Task: estimate the GGA-PBEsol result for Mg3HgS4 [P-43m, #215].
Answer: calculated minimum direct band gap 1.916 eV